Computed values

Task: estimate the r²SCAN result for Na migration by the vacancy mechanism in Ru in P63/mmc (on Ru's site, paired with a vacancy of Ru) (remark: not checked against measurements).
Answer: activation energy for migration in three dimensions 2.22 eV, maximum saddle-point energy of the dopant-moving jumps, with the lowest dopant–vacancy pair as zero 0.40 eV and solute–vacancy binding energy (positive = attractive) 0.48 eV

Q: What does r2SCAN+rVV10 give for one Sb atom on free-standing monolayer 1T-ZrS2 with two S vacancies, one in each face and as close as they can be (remark: not checked against measurements; may not be converged; the empty opening is metastable; leaving the opening costs more)?
A: The trans-sheet penetration energy barrier measured from the as-landed position is 1.90 eV.

Task: estimate the HSE06 on r2SCAN geometries result for an O atom (bonded to 4 Zn; 2.97 Å from the defect) at interstitial H (charge -1; as H on metal; nearest metals Zn at 1.6 Å, Zn at 2.0 Å, Zn at 2.5 Å, Zn at 2.7 Å and Zn at 3.1 Å) in In-Ga-Zn oxide (amorphous, 1:1:4 metal atomic ratio) (remark: such values missed their lab check; a learned potential made the glass; usually not the lowest form at this charge).
Answer: C_Q(¹⁷O) -1.73 MHz

Task: estimate the transition-state theory on r2SCAN+rVV10 result for an isolated Pd atom on bare Si(100) with tilted surface dimers in p(2×2) order (remark: this method missed its lab check on barriers).
Answer: hopping rate per path in the easiest direction at 25 °C 4300 s⁻¹, hopping rate per path in the easiest direction at 100 °C 230000 s⁻¹, hopping rate per path in the easiest direction at 250 °C 2.2e+07 s⁻¹ and hopping rate per path in the easiest direction at 400 °C 2.7e+08 s⁻¹

Q: What does transition-state theory on PBE0-D3(BJ) give for the gas-phase reaction SnH3Ph → SnH2 + C6H6 (remark: not checked against measurements)?
A: The log10 of the high-pressure-limit rate constant in s⁻¹ at 200 °C is -9.9, the log10 of the high-pressure-limit rate constant in s⁻¹ at 300 °C is -5.9 and the log10 of the high-pressure-limit rate constant in s⁻¹ at 400 °C is -3.1.

Task: estimate the r2SCAN+rVV10 result for the band of the antisymmetric C-H stretch of CH3 bonded to N (the lower in wavenumber of 2 such; 9 modes per cell) at the reacting site after the step O-H* + Hf(NMe2)4 → O-Hf(NMe2)3* + HNMe2 on Ge(100)-(2×1), with one OH and one H on each dimer, and every OH on the same side of the row (1.3 nm² cell) (remark: the product may have lower forms).
Answer: bond length averaged over the stretching bonds 1.101 Å and Cartesian spring constant between the bonded atoms along the internuclear axis 27.6 eV/Å²

Q: What does B2GP-PLYP-D3(BJ)//ωB97X-D3(BJ) give for gas-phase negative ion formation via e⁻ + CoO(OH)2 → Co(OH)2 + O⁻ (remark: not checked against measurements)?
A: The thermochemical threshold at 0 K is 0.23 eV.

Task: estimate the ωB97M-V//ωB97X-D3(BJ) result for CF3CFCN⁻ formation by electron attachment to gas-phase C2F5CN with loss of a neutral fluorine atom (parent molecule: pentafluoropropionitrile) (remark: not checked against measurements).
Answer: thermochemical threshold at 0 K 1.87 eV

Task: estimate the rev-vdW-DF2 result for the reaction iPr-amd* → CH3CH(CH3)NCCH3* + CH3CH(CH3)N* on Al-terminated θ-CuAl2(001) (iPr-amd: N,N'-diisopropylacetamidinate) (remark: this method missed its lab check).
Answer: reaction barrier measured from the adsorbed reactant 0.38 eV

Q: What does ωB97M(2)//PBE0-D3(BJ) give for the gas-phase reaction Al(N(CH3)2)2(MeCp) → Al(N(CH3)2)2 + MeCp (remark: not checked against measurements)?
A: The reaction enthalpy at 298 K is 317.2 kJ mol⁻¹.

Task: estimate the ωB97X-D3(BJ) result for gaseous Si(vinyl)Cl3⁺ (doublet, cation of: trichloro(vinyl)silane).
Answer: zero-point energy EZP 1.267 eV

Q: What does HSE06 ΔSCF on r2SCAN geometries give for Al on Ga's site next to F on N's site in wurtzite GaN in P63mc (charge +2, atom: Al with 3 N at 1.85 to 1.86 Å and 1 F at 1.88 Å, part of the defect) (remark: such values missed their lab check, which had only other elements)?
A: The Al 2p core-level shift with respect to Al_Ga in the 0 charge state is 1.57 eV.